[RPBE at r²SCAN's lattice] indium monophosphide, P vacancy paired with Be replacing In, charge +2, C3v symmetry (remark: the defect has a further local mode, which wasn't calculated; further local modes may be missing): ⟨d(Be–P)⟩ (defect Be, 3 neighbors, 64-site cell, 1 k-point) = 2.147 Å